Computed values

* ZrSi2 (Cmcm), randomly placed Zr vacancies, 11.8 per 100 lattice sites, or 35% of the Zr sites: PBEsol (remark: many defects may have changed form on relaxing; a cell changed shape, which a film might not allow) shortest distance from Zr to the nearest Zr 3.18 Å, shortest distance from Zr to the nearest Si 2.57 Å, shortest distance from Si to the nearest Si 2.31 Å